Computed values

DFT-HSE06 gives F on O's site next to interstitial H in HfZrO4 [Pc] (an ordered alloy, in its lowest form at each charge) (remark: the pair may not be bound; not checked against measurements) a change in formation energy at a hydrostatic volume change of -1.5% (charge +2, Fermi level at the valence band top) of 58 meV, a change in formation energy at a hydrostatic volume change of +1.5% (charge +2, Fermi level at the valence band top) of -72 meV, a change in formation energy at -2% biaxial strain in the (001) plane (charge +2, Fermi level at the valence band top) of 116 meV, a change in formation energy at +2% biaxial strain in the (001) plane (charge +2, Fermi level at the valence band top) of -140 meV, a change in formation energy at -1% strain under uniaxial stress along [100] (charge +2, Fermi level at the valence band top) of 65 meV and a change in formation energy at +1% strain under uniaxial stress along [100] (charge +2, Fermi level at the valence band top) of -62 meV.

r2SCAN (VASP) predicts that Ru on Al's site at the coherent twin boundary on (111) in Al3Sc [Pm-3m] (a mirror twin) (remark: not checked against measurements) has a segregation energy (on the site nearest the fault plane, negative if bound) of -0.209 eV and a change in the fault energy per 1% of sites (of the Al sites, estimated for a dilute random solution) of -1.2 mJ/m².